First-principles data

Formula  Symmetry  Method  Magnetic moment per atom [Bohr magnetons per atom]
orthorhombic Sr2VSbO6  Pna21  HSE06  0.0
tetragonal KThMg2P2N  P4/nmm  r2SCAN+rVV10  0.0
KAgS  P4/nmm  rev-vdW-DF2  0.0
tetragonal MgCd2BeS4  I-4  HSE06  0.0
rhombohedral TlNbF6  R-3  r2SCAN+rVV10  0.0
tetragonal CuInTe2  I-42d  r2SCAN  0.0
triclinic Rb4Hf2B7N7F12  P1  r2SCAN  0.0
rhombohedral BaSb2Te4  R-3m  r2SCAN+rVV10  0.0